r2SCAN gives SrMgCu₂Si₂ in C2/m a N(E) within ~0.4 eV of EF of 0.385 states/eV per atom.

MS2 predicts that MgCdZnS3 in Imm2 has a theoretical bandgap of 2.4 eV.

LDA gives a (001)-oriented film of YMnGe (thickness: approx. 14 Å, indexing: ordered cell, substitution: La for outermost Y) a N(E) within ~0.2 eV of EF of 0.678 states/eV per atom, a spin polarisation of the electronic states near the Fermi level of -55.07 % and a maximum atom-resolved spin moment of 2.365 μ_B.

HSE06 predicts that MgCu2SiTe3S in Pc has an E_f of -0.5 eV per atom.

r2SCAN predicts that the V_Y⁰ defect in SrYCuS₃ in Cmcm (36 atoms per supercell) has a mean outward displacement of first-shell atoms from the defect site of 0.072 Å and a maximum change in position of a host atom of 0.235 Å.

HSE06 predicts that the Ru_Nb⁰ defect in NbRuNiAl in I4̄m2 (32-atom supercell, referenced to the pure elements) (remark: doubtful: it includes the strain energy of another functional's geometry) has a ΔEf of 1.3 eV.

HISS gives the Mg₅Rh₄Ga₂ (001) surface in P1̄ (14.9 Å slab) a vacuum work function of 4.3 eV.

SG4 predicts that a neutral Pt-on-Al antisite in SrPtAl2Si in I4mm (25-atom cell) has a N(E) within ~0.4 eV of EF of 0.359 states/eV per atom.

LDA gives Ca₂Ir₃O₈ in R3̄m a N(E) within ~0.4 eV of EF of 0.563 states/eV per atom.

HSE06 predicts that the K₂Na₂HgAs₂ (112̄0) surface in R3̄m (8.0 Å slab) has a theoretical Eg (direct) of 0.922 eV.

LDA predicts that the TaAuAl (001) surface in P4/nmm (8.7 Å slab) (remark: doubtful: it includes the strain energy of another functional's geometry) has a surface formation energy of 1.3 J/m2.

mBEEF predicts that Ag substituting for Pd (4-fold site) in LaPd2Al2 in P4/nmm (1 in 16) (remark: doubtful: it includes the strain energy of another functional's geometry) has a ΔE_sub of 1.4 eV.